In4GaN3As2 in R3m
functional: optB86b-vdW
DOS within ~0.2 eV of E_F: 0.182 states/eV per atom

tetragonal LaNi2Si2 in I4/mmm
functional: TM
DOS within ~0.2 eV of E_F: 0.769 states/eV per atom

tetragonal Ba2IrZnN in P4/mmm, under uniaxial strain of +2% in the [110] direction
functional: r²SCAN
DOS within ~0.2 eV of E_F: 0.449 states/eV per atom
E_strain: 1.148 meV atom⁻¹
uniaxial stress (tension positive): 0.717 GPa

cubic FeCo2Ga in Fm-3m, +1.6% (001) biaxial strain
functional: GGA-PBEsol
DOS within ~0.2 eV of E_F: 0.296 states/eV per atom
average band velocity magnitude at E_F: 5.750 10⁵ m/s
DOS spin polarization near E_F: 49.04 %
maximum spin magnetic moment on a single atom: 2.775 μ_B
E_strain: 4.229 meV atom⁻¹
average in-plane stress (σ_xx + σ_yy)/2 (tensile > 0): 3.771 GPa

tetragonal HfRu2B2 in I4/mmm
functional: r2SCAN+rVV10
DOS within ~0.2 eV of E_F: 0.571 states/eV per atom

A15 V3Sn in Pm-3n, +1% (001) biaxial strain
functional: GGA-PBEsol
DOS within ~0.2 eV of E_F: 1.479 states/eV per atom
E_strain: 0.595 meV atom⁻¹
average in-plane stress (σ_xx + σ_yy)/2 (tensile > 0): 1.534 GPa

cubic MgScPtAu in F-43m
functional: GGA-PBEsol
DOS within ~0.2 eV of E_F: 0.486 states/eV per atom
average band velocity magnitude at E_F: 8.147 10⁵ m/s
Hill shear modulus: 39.70 GPa
Hill-averaged Young's modulus: 107.6 GPa
second-order elastic constant C11: 152.8 GPa
second-order elastic constant C12: 109.4 GPa

tetragonal SrPdAuSi2 in I-4m2, +2.4% [110] uniaxial strain, lateral dimensions fixed
functional: vdW-DF2
DOS within ~0.2 eV of E_F: 0.479 states/eV per atom
E_strain: 2.739 meV atom⁻¹
uniaxial stress (tension positive): 1.744 GPa